Computed values

Formula	Functional	Shortest distance across [Å]	Interface dipole [eV]
cubic LuRh$_2$(110)/cubic La$_2$Hf$_2$O$_7$(110)	r2SCAN+rVV10	2.10	1.20
cubic TmAu(100)/tetragonal ZnGeP$_2$(100)	r2SCAN+rVV10	2.56	-0.661
cubic RuAl(110)/β-SiB$_3$(100), fit 2	r2SCAN+rVV10	2.16	-0.209
Fm-3m Ir(111) on Fm-3m K2Pt(111)	r2SCAN+rVV10	2.69	4.18